Calculated properties

an O dangling bond (backed by two Al) with F in place of the O near the interface of amorphous Al2O3 on monolayer MoS2, 2.1 Å into the amorphous Al2O3 from interface 2 | HSE06+D3(BJ) (remark: one site in one model; shallow levels aren't counted) | equilibrium defect charge for any Fermi-level position within the band gap of monolayer MoS2: 0.00 e